Computed values

solid Zn4(C4H10NO)4(Me)4 (C4H10NO has SMILES CCN([O-])CC), molecular crystal, space group P21/c, Z = 4 in the primitive cell by rev-vdW-DF2 → mean Zn-O bond length 2.071 Å, mean Zn-C bond length 1.980 Å, mean Zn-N bond length 2.155 Å, shortest intermolecular O-H contact 2.38 Å, shortest intermolecular H-H contact 2.14 Å, shortest intermolecular C-H contact 2.79 Å